According to r2SCAN meta-GGA, Sc5AsTe5 (C2/m) has a phonon-limited resistivity at 300 K along the most conductive direction (r2SCAN) of 35.72 uOhm cm.

According to r2SCAN+rVV10, CdI2-type magnesium dibromide has a lattice thermal conductivity along the most conductive direction at 300 K (BTE, r2SCAN) of 6.19 W m-1 K-1.

At the r2SCAN+rVV10 level, the (102) surface plane of ordered Hg₀.₂₅Cd₀.₇₅Te (I4̄2m, no. 121) shows a valence band maximum below the vacuum level of 5.4 eV.

At the r2SCAN meta-GGA level, Pd₅CuP (P4/mmm, no. 123) shows a K0 of 177 GPa.

According to r2SCAN meta-GGA, the (001) surface plane of AgAl₃As₂Te₂ (P4̄m2, no. 115) (remark: may be polar) has an E_surf of 0.8 J m-2.

At the Meep, on r2SCAN level, Pr3BiTe2 (Cmmm) shows a WGP extinction ratio at 365 nm of 18.9 dB and a 365 nm transmittance as a wire-grid polarizer of 69 %.

At the r2SCAN with independent particles and HSEsol's gap, at long wavelengths level, GeTe3 (P21/c) (gap: own, wavelength: 589, thickness: 500) shows a n(0) (IPA) of 3.79 and a Δn(ω→0) in the IPA of 0.689.

According to AMSET without the carriers' screening of phonons (r2SCAN's bands fitted to HSE06's, with spin-orbit coupling), ordered Mg₀.₇₅Hg₀.₂₅Te (P4̄3m, no. 215) has a polar optical phonon (POP) fraction of intrinsic electron scattering at 900 K of 97 %, an n-type power factor anisotropy at 900 K (AMSET, best-axis peak over worst-axis value at the same doping) of 1.0, an AMSET power factor at 900 K and optimal electron doping along the most favourable axis of 6.5 μW/(cm K²), an electrical conductivity at an electron concentration of 10¹⁹ cm⁻³ and 900 K (AMSET) of 58 S/cm and an electron mobility at n = 10¹⁹ cm⁻³ and 900 K (AMSET) of 36 cm2/V·s.